First-principles data

| Formula | Symmetry | System | Functional | Remark | Hole mass (harmonic mean over directions) [m_e] |
|---|---|---|---|---|---|
| ZrTiO₄ | P4̄m2, tetragonal | pressurized to 5 GPa | PBE | doubtful | 1.161 |
| demicheleite-(Cl) (BiSCl) | Pnma | - | LDA | - | 0.778 |